DFT results

Calculations on a sheet of ordered Zr0.5Ti0.5Te2 (space group No. 12) (1 layer) with r2SCAN+D3(BJ) (remark: doubtful) yield a workfunction of 4.9 eV.
Calculations on Ba5ZnIn2 (space group Pbam) with r2SCAN yield a D(E) averaged from about 0.4 eV below to about 0.4 eV above EF of 0.881 states/eV per atom.
With r2SCAN+D3(BJ)-ATM, we obtain for a neutral lanthanum vacancy in LaRuNAs (space group No. 129) (32-atom cell, from the pure elements) a defect formation energy of 4.7 eV.
Calculations on Na2CdTiO4 (space group No. 82) with MACE-MPA-0 (machine-learned potential) yield a Voigt–Reuss–Hill shear modulus of 20.83 GPa, a Young's modulus E in the Hill approximation of 55.86 GPa, an elastic modulus C11 of 79.61 GPa, an elastic modulus C12 of 43.15 GPa, an elastic modulus C13 of 52.34 GPa and an elastic modulus C33 of 71.84 GPa.
Calculations on the (010) facet of VNbO4 (space group No. 60) (5.7 Å film) with r2SCAN yield a maximum atom-resolved spin moment of 1.482 Bohr magnetons, a D(E) averaged from about 0.2 eV below to about 0.2 eV above EF of 0.106 states/eV per atom and a spin polarisation near the Fermi level of 100 %.
Calculations on the (10-10) facet of Sr2Ag6In (space group No. 164) (15.9 Å film) with PBEsol yield a workfunction of 2.9 eV.
With HSE06, we obtain for carbon-site phosphorus in YRu2Zn2C (space group No. 123) (1 in 4) a D(E) averaged from about 0.4 eV below to about 0.4 eV above EF of 0.269 states/eV per atom.
With r2SCAN, we obtain for RbSe (space group No. 189) an average volume per atom of 39 A^3/atom.
With PBEsol, we obtain for gallium-site silicon in AuZn4Ga (space group No. 123) (1 in 4) a D(E) averaged from about 0.4 eV below to about 0.4 eV above EF of 0.244 states/eV per atom.
With PBEsol, we obtain for tin-site rhenium in Sr2SnO4 (space group No. 138) (1 in 4) a total magnetization of the cell of 3 Bohr magnetons.
With PBEsol, we obtain for magnesium-site tin in BaMg2Ag4 (space group No. 139) (1 in 8) a D(E) averaged from about 0.4 eV below to about 0.4 eV above EF of 0.382 states/eV per atom.
Calculations on the (100) facet of BeCdSe2 (space group No. 33) (10.1 Å film) with PBEsol yield an ionization potential of 5.9 eV.